Compound; System; Functional; Remark; Depth of the incident particle at 38 fs [Å]; Depth of the incident particle at 44.3 fs [Å]; Depth of the incident particle at 58.2 fs [Å]; Depth of the incident particle at 117 fs [Å]; Depth of the incident particle at 316.2 fs [Å]; Depth of the incident particle at 583.2 fs [Å]
Cl/Si(100)-(2×1) (two Cl per dimer, one on each atom); one impact of a neutral 50 eV Kr atom, normal incidence, b = 1.91 Å and 0.14 Å to Si atoms at 1.2 Å and 2.5 Å below the top respectively, Ts = 0 K, depth counted from the highest atom of the host, positive below; r2SCAN molecular dynamics; "the slab is thin for this impact; one trajectory, not a mean"; -0.81; -0.16; 1.12; 3.63; 3.57; 0.11